DFT results

PBEsol predicts that Al$_{2}$SbAs (P$\bar{4}$m2) (remark: doubtful: it includes the strain energy of another functional's geometry) has an enthalpy of mixing ΔH$_{mix}$ from the F$\bar{4}$3m end members AlSb and AlAs of 33.00 meV atom⁻¹.

rSCAN gives Al4SbAs3 (P-43m) (remark: doubtful: it includes the strain energy of another functional's geometry) an enthalpy of mixing ΔH$_{mix}$ from the F$\bar{4}$3m end members AlSb and AlAs of 30.96 meV atom⁻¹.

rSCAN predicts that Al$_{4}$Sb$_{3}$As (P$\bar{4}$3m) (remark: doubtful: it includes the strain energy of another functional's geometry) has an enthalpy of mixing ΔH$_{mix}$ from the F$\bar{4}$3m end members AlSb and AlAs of 26.39 meV atom⁻¹.